DFT results

We ran r2SCAN with a full core hole on an O atom (of a hydroxyl; neighbours Ga at 1.87 Å (which has 4 O), In at 2.18 Å (6 O); H at 1.028 Å; 1.03 Å from the defect) at interstitial H (charge +1; as a hydroxyl; nearest metals Ga at 2.3 Å, Zn at 2.5 Å, Ga at 2.7 Å, In at 2.7 Å and Ga at 3.0 Å) in amorphous In-Ga-Zn-O (In:Ga:Zn = 3:2:1) (remark: such values missed their lab check; a learned potential made the glass) and found that its defect-induced shift of the same atom's O K-edge onset is 1.48 eV and its ΔE_centroid (O K-edge XAS, relative to the same atom without the defect) is 1.22 eV.
We ran PBE0-D3(BJ)/SMD//B3LYP-D4 with no outer waters on the aqueous conversion of [Au(C3H3O4)(H2O)3]²⁺ (square planar, singlet, ligand bound by 1 carboxyl O, protonated at carboxyl O) to [Au(C3H4O4)(OH)(H2O)]²⁺ (square planar, singlet, ligand bound by 2 carboxyl O, protonated at carboxyl O ×2) (balanced by liquid water; ligand, in any protonation state: malonate) (remark: not checked against measurements) and found that its standard-state Gibbs free energy change (25 °C) is 7.6 kJ/mol.
We ran DD-PBE0 on HSE06 geometries on B on N's site next to B on N's site in h-BN (space group P63/mmc) (at the measured lattice, charge +1, spin 1/2, about Cs symmetry, nucleus: N with 3 B at 1.33 to 1.44 Å, 2.73 Å from the atom with the most spin) and found that its ¹⁴N isotropic hyperfine coupling constant is 3.11 MHz, its ¹⁴N anisotropic hyperfine constant b (A∥ = a + 2b) is 5.20 MHz, its ¹⁴N nuclear quadrupole coupling constant is -1.11 MHz and its spin-up minus spin-down electron count in the atom's Voronoi cell is 0.093 electrons.
We ran harmonic transition-state theory on RPBE//rev-vdW-DF2 on the reaction MoH2Cp2* → MoHCp2* + H* on Mo(321) (remark: an adsorbate's ring lies on the surface, and has nearly left its metal; the barrier may be too low, as DFT didn't follow the whole path; it probably has a faster way to split) and found that its log10 of the forward rate constant in s⁻¹ at 200 °C is 12.6, its log10 of the forward rate constant in s⁻¹ at 300 °C is 12.6, its log10 of the forward rate constant in s⁻¹ at 400 °C is 12.7 and its log10 of the reverse rate constant in s⁻¹ at 300 °C, per site at unit coverages is 4.9.
When an interstitial Cu atom (Cuᵢ) in HfSiO₄ (space group No. 141) is calculated with r2SCAN with HSE06 band edges (remark: a lower state may be missing; less sure for a partly filled d or f shell; a charge may not be stable; the carriers may be the host's own; an unsure finite-size correction; the host's gap may be too narrow), the trap level Et − Ev (2+/3+) is 0.22 eV and the trap depth Ec − Et (2+/3+) is 7.02 eV.
We ran r2SCAN+rVV10 on the band of the Hf-O stretch of OH bonded to Hf (mixed with the bend of OH bonded to Hf; 2 modes per cell) at the reacting site after the step Hf-O-H* + Zr(NMe2)4 → Hf-O-Zr(NMe2)3* + HNMe2 (earlier: HfCl4 binds at O-H and loses Cl as HCl, then H2O replaces the grafted group's Cl with OH, releasing HCl (three times)) on α-cristobalite SiO₂(101) surface with 4.9 single silanol groups per nm² (1.6 nm² cell) (remark: the product may have lower forms) and found that its average interatomic distance in the bonds that stretch is 1.982 Å and its Cartesian IFC between the bonded atoms in the bond direction is 18.3 eV/Å².
We ran RPBE//rev-vdW-DF2 on CH₃N(CH₃)CH₂CH₂NCH₃_ads → CH₃N(CH₃)CH₂CH₂NCH₂_ads + H_ads on aluminum-terminated NiAl(100) (remark: not checked against measurements) and found that its reaction energy relative to isolated adsorbed species, without coadsorbate interactions is -0.33 eV.
We ran HISS on Nb on Hf's site next to Si on Hf's site in monoclinic HfO2 (space group P21/c) (net spin 1 μB at charge 0 and 2 μB at charge -1, in a metastable form at charge 0) (remark: such values missed their lab check) and found that its energy released on relaxing charge state 0 from the equilibrium geometry of charge state -1 to its own is 0.99 eV, its SHR in charge state 0, from the geometry of charge state -1 is 17, its ħω_eff, charge state q = 0, along the 0/-1 configuration coordinate is 54 meV, its energy released on relaxing charge state -1 from the equilibrium geometry of charge state 0 to its own is 0.98 eV, its SHR in charge state -1, from the geometry of charge state 0 is 17 and its ħω_eff, charge state q = -1, along the 0/-1 configuration coordinate is 52 meV.
We ran HSE on a N–Y defect pair (N_O–Y_Zr) in monoclinic ZrO₂ (charge +3, spin 1/2, on the O site with 3 Zr at a mean 2.09 Å, about C1 symmetry, nucleus: O with 1 N at 1.36 Å and 3 Zr at 2.26 to 2.41 Å, 1.36 Å from the atom with the most spin) and found that its oxygen-17 hyperfine interaction tensor eigenvalue closest to zero is 7.43 MHz, its ¹⁷O principal hyperfine coupling constant (middle by magnitude) is 9.83 MHz, its ¹⁷O principal hyperfine coupling constant (largest in magnitude) is -58.4 MHz and its core spin-polarisation contribution to A_iso(¹⁷O) is 16.1 MHz.
When an O vacancy holding one H (charge 0; with one electron trapped on metals) in amorphous In-Ga-Zn-O (In:Ga:Zn = 1:3:6) is calculated with LAK on r2SCAN geometries (remark: not checked against measurements; a learned potential made the glass; such forms are almost never the stable ones; some sites may ionize in a larger cell), the standard deviation of the full EPR spectrum due to In, Ga and H hyperfine coupling, averaged over 28 sites is 135.2 mT, the minimum standard deviation of the full EPR spectrum due to In, Ga and H hyperfine coupling among 28 sites is 2.8 mT, the highest root-mean-square width of the overall ESR hyperfine envelope from In, Ga and H nuclei among 28 sites is 697.8 mT and the standard deviation (1σ) across 28 sites of the overall rms ESR linewidth from In, Ga and H hyperfine coupling is 187.8 mT.
We ran HSE on As on N's site next to a vacancy of N in wurtzite GaN (space group P63mc) (net spin 1 μB at charge 0 and 0 μB at charge -1) and found that its acceptor ionization energy (1-/0) is 2.79 eV and its trap depth Ec − Et (1-/0) is 0.43 eV.
When the surface reaction SiH₂Cl₂* → SiHCl₂* + H* over PtSi(011), Si-terminated, axes b < a < c, with a preadsorbed Pt density of 17.7 per nm² (1.58 nm² cell) is calculated with harmonic transition-state theory on r2SCAN+rVV10//rev-vdW-DF2 (remark: the same calculation in rev-vdW-DF2 missed its lab check on clean surfaces' barriers; an adsorbed state may be short-lived; it may split as it lands), the log10 of the forward rate constant in s⁻¹ at 200 °C is 12.1, the log10 of the forward rate constant in s⁻¹ at 300 °C is 12.1 and the log10 of the forward rate constant in s⁻¹ at 400 °C is 12.1.
We ran HSE on substitutional Sb_Si near the interface of SiO₂ on a Si₃N₄ substrate (1.3 Å into the amorphous SiO2 from interface 2, at a site bonded to 1 N + 3 O) (remark: one site in one model; this method missed its lab check) and found that its defect level (+1/0) above EV of a-Si₃N₄ is 0.29 eV, its (+1/0) charge transition level below the CBM of amorphous Si₃N₄ is 4.15 eV, its defect level (+1/0) above EV of a-SiO₂ is 2.63 eV, its (+1/0) charge transition level below the CBM of amorphous SiO₂ is 4.84 eV, its defect level (0/-1) above EV of a-Si₃N₄ is 1.06 eV and its (0/-1) charge transition level below the CBM of amorphous Si₃N₄ is 3.39 eV.
We ran RPBE ΔSCF on r2SCAN+rVV10 geometries on a Si atom (in a molecule with no bond to the surface; bonded to O and 3 C) of intact adsorbed SiMe3(OEt) on (2×2)-O/Ru(0001) (0.25 ML, hcp hollow) (coverage 0.99 per nm²) (remark: its lab check passed, but had no case like this; the hole is probably overscreened in this small cell) and found that its Si 2p3/2 BE (vs. EF, one-point calibration to experiment) is 100.90 eV.
We ran PBEsol + spin-orbit coupling + Boltzmann transport on fluorite PtAl2(110) with a flat, clean surface (148 Å² surface cell) (remark: the same calculation in r2SCAN missed its lab check on pure metals) and found that its 1 − p, with p the Fuchs specularity parameter (0 for specular reflection) is 0.342, its current-direction-averaged slope of film resistivity versus inverse thickness per surface, thick-film limit is 5.29 μΩ cm nm, its Δρ·d per surface, thick-film limit, I ∥ [11̄0] is 3.96 μΩ cm nm, its Δρ·d per surface, thick-film limit, I ∥ [001] is 6.62 μΩ cm nm, its 1 - p, unrelaxed (0 for a specular surface) is 0.280 and its (ρ − ρ_bulk)·d per surface of a thick film in the fully diffuse limit is 15.44 μΩ cm nm.
When a Ga atom (with a share of the trapped electrons; neighbours O at 1.86, 1.88 and 1.89 Å; nearest metal In at 2.74 Å; 1.31 Å from the defect) at an O vacancy with one H 3.6 Å away (charge -1; as H on metal; the missing O was bonded to 3 In and 1 Ga; the metals nearest to the vacant site are Ga at 1.3 Å, In at 1.7 Å, In at 2.6 Å, In at 2.6 Å and In at 3.7 Å) in amorphous In-Ga oxide (In:Ga = 3:1) is calculated with HSE06 ΔSCF on r2SCAN geometries (remark: not checked against measurements; a learned potential made the glass; metals trap two of the electrons, and in HSE06 such forms are almost never as stable as charge +1; without the cell's charged background, about 0.2 eV higher per unit of positive charge), the EB(Ga 2p) − ⟨EB(Ga 2p, defect-free film)⟩ is -0.12 eV.